First-principles data

Rh substitutional at the W site of freestanding single-layer 2H-WSe₂ by rev-vdW-DF2 (remark: a lower bound, as the guest's own compounds aren't counted; not checked against measurements) => E_f (q = 0, W-rich, μ_Rh = μ(fcc Rh)) 2.78 eV, E_f (q = 0, Se-rich, μ_Rh = μ(fcc Rh)) 1.30 eV
amorphous HfO₂ surface bearing 6.7 OH groups per nm², inhibitor layer of HCOOH (bound by HCOOH + OH* → CHO2* + H2O), A = 1.19 nm² per cell by optB88-vdW//r2SCAN+rVV10 (remark: r2SCAN+rVV10 missed its lab check on layers' densities and losses; one patch of a glass that a learned potential made) => reaction energy per added molecule from 0 to 0.8 per nm² -0.54 eV, reaction energy per added molecule from 0.8 to 1.7 per nm² -0.47 eV, reaction energy per added molecule from 1.7 to 2.5 per nm² -0.63 eV, reaction energy per added molecule from 2.5 to 3.3 per nm² -0.29 eV, reaction energy per added molecule from 3.3 to 4.2 per nm² -0.72 eV, reaction energy per added molecule from 4.2 to 5 per nm² -0.19 eV
amorphous In-Ga-Zn oxide (In:Ga:Zn = 1:3:2), Zn atom (neighbours O at 1.91, 1.99, 2.04 and 2.15 Å; H at 1.71 Å; nearest metal Ga at 2.98 Å; 1.71 Å from the defect) at interstitial H (charge 0; as H on metal; nearest metals Zn at 1.7 Å, Zn at 1.9 Å, Zn at 2.7 Å, In at 2.8 Å and Zn at 2.8 Å) by LAK on r2SCAN geometries (remark: a learned potential made the glass; the isotropic part lacks core polarization; this form is never the stable one in HSE06) => Fermi contact term a_iso for ⁶⁷Zn -4.8 MHz, ⁶⁷Zn hyperfine principal value (smallest in magnitude) -13.5 MHz, principal ⁶⁷Zn hyperfine coupling constant of intermediate magnitude 17.6 MHz, ⁶⁷Zn hyperfine coupling Azz (largest-magnitude principal value) -18.6 MHz
amorphous SiO2 with 4.1 OH per nm², reaction O-[C4H12NSi]* + Hf(NMe2)4 → O-Hf(NMe2)3* + [C4H12NSi]NMe2 (Hf(NMe2)4 = tetrakis(dimethylamido)hafnium) at a full inhibitor layer of bis(dimethylamino)dimethylsilane (bound by SiMe2(NMe2)2 + H* → SiC4H12N* + C2H7N; 2.1 per nm²), 1.45 nm² cell, gas at 10 Pa by transition-state theory on optB88-vdW//r2SCAN+rVV10 (remark: not checked against measurements; one patch of a glass that a learned potential made; the slab has a lower form; with estimated vibrations) => log10 of net reaction events per site per second at 150 °C, disregarding competing reactions -17.3, log10 of net reaction events per site per second at 250 °C, disregarding competing reactions -14.8, log10 of net reaction events per site per second at 350 °C, disregarding competing reactions -13.1